First-principles data

RbInO2 [R3m] | PBEsol on HSE06 bands+SOC | electron mobility at 300 K (mean over directions): 149.8 cm²/(V s) | electron mobility at 300 K (in the basal plane): 164.1 cm²/(V s) | electron mobility at 300 K (along c): 121.3 cm²/(V s)
Al3 O6 Sc1 [No. 148] | DFT (PBEsol) | mean electron mass: 0.41 electron masses